BEEF-vdW run on YCo2In in P63/mmc finished: calculated VBM–CBM gap = 0.00 eV
DFT-HSE06 run on rhenium trioxide in No. 191, on the lattice of WO3 finished: lowest zone-center optical phonon frequency (negative if imaginary) = 79.19 cm^-1
HSE12 run on silver hexachlororhenate in No. 225 finished: maximum site-projected spin moment = 2.673 Bohr magnetons, median ħω of optical transitions = 9.235 eV
DFT-PBEsol run on CaLaGaSn in Amm2 (remark: without LO-TO splitting) finished: maximum zone-center phonon frequency (no LO-TO splitting) = 177 cm^-1
PET-OMat-S (machine-learned potential) run on ReNi5Al in No. 123, on the lattice of MnNi5Al finished: K0 = 197 GPa
DFT-r2SCAN run on YI3 in P63/m finished: calculated VBM–CBM gap = 2.69 eV
DFT-HSE06 run on W2Sn2S5Se3 in No. 156 finished: near-Fermi-level density of states (DOS, window half-width ≈ 0.4 eV) = 0.176 states/eV per atom
DFT-PBEsol run on Au2CdSiSe4 in No. 121 finished: theoretical density = 7.111 g cm⁻³, average nearest-neighbour interatomic distance = 2.427 Å, unit-cell parameter a = 5.868 Å, cell parameter along the c axis = 11.54 Å, avg. NN distance at the Au site (4 neighbors) = 2.567 Å